DFT results

Ni₂Se₃ (No. 167), (10-11) face, 7.5 Å film by r²SCAN -> electron work function 5.4 eV
CuTiGe (I4/mmm), (001) surface, 13.0 Å film by GGA-PBEsol -> electron work function 3.6 eV
AuZr₂B₂ (No. 65), (110) face, 9.1 Å film by optB88-vdW -> electron work function 3.7 eV
La₂C₂O, (010)-oriented film, about 9 Å thick (on the ordered crystal's own axes), with B for the outermost C by BLYP -> electron work function 2.6 eV
W₂Ti₂CN (No. 119), (100) face, 6.3 Å film by optPBE-vdW -> electron work function 4.2 eV
ordered Ta₀.₂Nb₀.₈Mo (No. 123), (110) face, 4.5 Å film by GGA-PBEsol -> electron work function 4.5 eV
CoTi (No. 62), (100) face, 13.0 Å film by GGA-PBEsol -> electron work function 3.4 eV
Au₂PtMg₃ (No. 123), (110) face, 11.2 Å film by BLYP -> electron work function 3.5 eV
V4AuSiC2 (P-6m2), (11-20) surface, 5.8 Å film by HSE -> electron work function 4.1 eV
LaIr2Ge2 (P4/nmm), (100) surface, 6.4 Å film by HSE -> electron work function 3.9 eV
La3CoAl3Si2, (10-10) film, about 12 Å thick (on the ordered crystal's own axes), with Sc for the outermost La by rMS-RPBEl -> electron work function 3.6 eV
RhTaSi (No. 62), (100) face, 9.5 Å film by HSE -> electron work function 4.7 eV
Ti2Co (I4/mmm), (001) surface, 9.5 Å film by BLYP -> electron work function 3.0 eV
Cr₅V₃ (No. 123), (110) face, 6.1 Å film by r²SCAN -> electron work function 4.9 eV
Mn₂Ca₂P₂N (No. 12), (010) face, 3.7 Å film by GGA-PBEsol -> electron work function 3.9 eV
W₂ZrHfC₄ (No. 12), (010) face, 6.3 Å film by GGA-PBEsol -> electron work function 3.9 eV
ZrTiAg (P4/nmm), (001) surface, 9.3 Å film by r²SCAN -> electron work function 4.2 eV
W₄Nb (No. 12), (110) face, 8.5 Å film by GGA-PBEsol -> electron work function 4.5 eV
PtMnGe (No. 187), (11-20) face, 4.2 Å film by MS-B86bl -> electron work function 4.4 eV
WCrN₂ (No. 160), (11-20) face, 7.1 Å film by vdW-DF-cx (remark: not the ground state) -> electron work function 4.3 eV
IrSr₆Ba₈ (No. 148), (0001) face, 14.1 Å film by r2SCAN+D3(BJ)-ATM -> electron work function 2.4 eV
IrCo3Ni2 (P3m1), (11-20) surface, 5.1 Å film by HSE -> electron work function 4.3 eV
Sn₅AuSb₄ (No. 139), (100) face, 4.2 Å film by r2SCAN+SOC -> electron work function 4.6 eV
PtLa₂N₂ (No. 139), (110) face, 10.5 Å film by optB88-vdW -> electron work function 3.0 eV